Computed values

* Q³ α-cristobalite SiO₂(101) surface (4.9 SiOH nm⁻²), band of the Si-O stretch of OH bonded to Si (2 modes per cell) at the reacting site before the step Hf-O-H* + GaMe3 → Hf-O-GaMe2* + CH4 (earlier: HfCl4 binds at O-H and loses Cl as HCl, then H2O replaces the grafted group's Cl with OH, releasing HCl (three times)), in-plane cell area of 1.6 nm²: r2SCAN+rVV10 (remark: not checked against measurements) infrared intensity I_⊥ (per cell, field perpendicular to the surface plane) 110 km/mol
* amorphous HfO₂ surface carrying 6.7 × 10¹⁴ OH/cm², band of the O-H stretch of OH bonded to two Hf (the higher in wavenumber of 2 such; one mode per cell) at the reacting site after the step O-HfCl3* + H2O → O-HfCl2(OH)* + HCl (earlier: HfCl4 binds at O-H and loses Cl as HCl), in-plane cell area of 1.2 nm²: r2SCAN+rVV10 (remark: such values missed their lab check in r2SCAN+rVV10; one small patch, and a learned potential made the glass; the product may have lower forms) ω_harm 3848 cm⁻¹, anharmonic vibrational frequency in the Morse approximation 3663 cm⁻¹, harmonic wavenumber after deuteration (H → D) 2802 cm⁻¹
* amorphous In-Ga-Zn oxide (In:Ga:Zn = 5:1:6), O atom (bonded to 1 In and 3 Zn; 3.49 Å from the defect) at an O vacancy holding one H (charge +1; as H on metal; the missing O was bonded to 3 In and 1 Zn; nearest metals Zn at 2.0 Å, In at 2.3 Å, In at 2.4 Å, In at 2.8 Å and In at 2.8 Å): HSE06 on r2SCAN geometries (remark: such values missed their lab check; a learned potential made the glass) C_Q (e²qQ/h) of ¹⁷O -1.68 MHz
* H atom on Si-terminated PtSi(011) with axes b < a < c and a CH₂CHCH₂ precoverage of 3.8 nm⁻², in-plane cell area 1.58 nm²: r2SCAN+rVV10//rev-vdW-DF2 (remark: the same calculation in rev-vdW-DF2 missed its lab check on clean surfaces) formation energy w.r.t. H₂ gas -0.29 eV, ΔΔE_ads vs. clean surface (positive = weaker binding) 0.53 eV
* SiClOCH₃* → SiOCH₃* + Cl* on Si-terminated HfSi(210) (b < c < a): rev-vdW-DF2 (remark: not checked against measurements) ΔE_r (each adsorbed species calculated separately) -0.22 eV
* magnesium monoxide, titanium-for-magnesium substitution (TiMg), 1 × 10²⁰ cm⁻³ defects in the +1 charge state, 1 unpaired electron each, at 300 K in the relaxation time approximation, excluding scattering by free carriers: PBEsol (partly with r2SCAN force constants) + T-matrix and Boltzmann transport (remark: the same calculation in r2SCAN missed its lab check on dopants that give free carriers; the defect's scattering is probably a little low; leaves out scattering by the defect's spin or reorientation; sensitive to a small gap between the defect's levels) phonon frequency at 50% thermal conductivity accumulation 6.1 THz, phonon mean-free-path threshold below which 50% of heat conduction occurs 34 nm
* uncovered (111) face of iridium, C atom (in C5H7O2; bonded to H and 2 C, and to Ir of the surface) of the adsorbed product of the step Cu(acac)2 → Cu(acac)* + acac*, adsorbed at a surface density of 0.98 × 10¹⁴ per cm²: r2SCAN on r2SCAN+rVV10 geometries (remark: the product may have lower forms) ground-state Bader charge of C -0.09 e, Bader charge of C with the core hole (hole charge included) -1.10 e, increase in the adsorbate's Bader electron population with the core hole (an overestimate of the charge transfer) 0.78
* tetragonal strontium titanium trioxide [I4/mcm], cadmium-for-titanium substitution (CdTi), charge -1, spin 1/2, about C1 symmetry, nucleus: Ti with 6 O at 1.87 to 2.05 Å, 2.02 Å from the atom with the most spin: HSE06 hybrid DFT (remark: this charge is never the stable one; some of the distortion may be the host's own) spin-up minus spin-down p occupation in the atom's PAW sphere -0.003 electrons, N_d↑ − N_d↓ in the atom's PAW sphere -0.030 electrons
* the reaction Cu(hfac)(vtms)* → Cu(CF3C(O)CC(CF3)O)(vtms)* + H* on Al-terminated θ-CuAl2(001) precovered with 21.9 Cu per nm², 1.83 nm² cell, hfac: hexafluoroacetylacetonate, vtms: vinyltrimethylsilane, SiC5H12: harmonic transition-state theory on r2SCAN+rVV10//rev-vdW-DF2 (remark: the same calculation in rev-vdW-DF2 missed its lab check on clean surfaces' barriers; the surface itself rearranges; the layer rearranges into a lower form than its reference; it may split as it lands; counts from the reactant's rearranged layer; the top may be too high, as its layer is in a higher form than the reactant's; the layer is metastable; may be too fast, as any rise to the separated fragments isn't counted) log10 of the forward rate constant in s⁻¹ at 200 °C -4.6, log10 of the forward rate constant in s⁻¹ at 300 °C -1.6, log10 of the forward rate constant in s⁻¹ at 400 °C 0.6
* tungsten silicide [I4/mmm], 0.2 at.% Si-rich: PBEsol + transition-state theory with r2SCAN vibrations (remark: the same calculation in r2SCAN missed its lab check on diffusion in compounds; may not be converged with the cell's size; a lower path may exist) activation energy for net-transport (non-tracer) diffusion of Si along the c axis at 300 °C 4.20 eV, base-10 logarithm of the net-transport diffusion coefficient of silicon along [001], as distinct from its tracer value, in cm²/s at 100 °C -56.1, base-10 logarithm of the net-transport diffusion coefficient of silicon along [001], as distinct from its tracer value, in cm²/s at 300 °C -36.3, base-10 logarithm of the net-transport diffusion coefficient of silicon along [001], as distinct from its tracer value, in cm²/s at 400 °C -30.8
* amorphous In-Ga-Zn-O (In:Ga:Zn = 3:2:1), In atom (with a share of the trapped electrons; neighbours O at 2.10, 2.16 and 2.29 Å; nearest metal In at 2.99 Å; 2.49 Å from the defect) at interstitial H (charge -1; as a hydroxyl; nearest metals In at 2.5 Å, In at 2.6 Å, Ga at 2.6 Å, In at 2.6 Å and In at 2.8 Å): r2SCAN meta-GGA (remark: a learned potential made the glass; it may ionize in a larger cell; metals trap two of the electrons, and in HSE06 such forms are almost never as stable as charge +1) s-electron gain inside the atomic sphere vs. the same atom with no defect 0.20
* 6-atom manganese cluster on the (111) surface of rhodium, adsorption only, no surface reaction: r2SCAN+rVV10 (remark: this method missed its lab check; the program warned about an electronic state; the slab's magnetism may be an artefact) energy difference between heaped or upright and flat-lying structures (former minus latter) 1.58 eV
* O/Ru(0001) at a coverage of 11.9 atoms/nm², recoil ejection of RuO from the surface, whole-group outward normal kick of RuO (shared ligands counted), surface bonds 9 Ru-Ru + 2 Ru-O + 2 O-Ru, Ru depth 1.20 Å below the highest atom, 0.76 nm² cell at 0 K: r2SCAN meta-GGA (remark: this method missed its lab check on differences between elements' cohesive energies) E_removal (neutral RuO to infinite separation, unrelaxed) 10.04 eV
* Pt [Fm-3m], free-standing 0.68 nm thick (111) film, 3 atomic layers, with 7.5 H atoms/nm² adsorbed in an ordered layer on the top face, 300 K, current along [10-1], by projection on atomic spheres: DFT (PBEsol) fraction of the ballistic conductance carried by the adsorbed H atoms 0.2 %, relative contribution of atomic layer 1 from the top to the ballistic conductance 26.3 %, relative contribution of atomic layer 2 from the top to the ballistic conductance 40.0 %, relative contribution of atomic layer 3 from the top to the ballistic conductance 33.5 %
* individual Ti adatom on Cu(100) at +3% (tensile) in-plane biaxial strain: transition-state theory on r2SCAN+rVV10 (remark: not checked against measurements) Γ_hop per path in the easiest direction at 25 °C 390000 s⁻¹, Γ_hop per path in the easiest direction at 100 °C 9.6e+06 s⁻¹, Γ_hop per path in the easiest direction at 250 °C 3.7e+08 s⁻¹, Γ_hop per path in the easiest direction at 400 °C 2.8e+09 s⁻¹
* amorphous indium-zinc oxide (2:1 In:Zn), Zn atom (neighbours O at 1.88, 1.91 and 2.01 Å; H at 1.93 Å; nearest metal In at 3.14 Å; 1.93 Å from the defect) at an O vacancy holding one H (charge +1; as H on metal; the missing O was bonded to 3 In and 1 Zn; nearest metals Zn at 2.0 Å, In at 2.1 Å, In at 2.2 Å, In at 2.8 Å and In at 3.5 Å): LAK ΔSCF on r2SCAN geometries (remark: not checked against measurements; a learned potential made the glass; without the cell's charged background, about 0.2 eV higher per unit of positive charge) XPS chemical shift ΔE_b of the Zn 2p level relative to its mean in the defect-free film 0.31 eV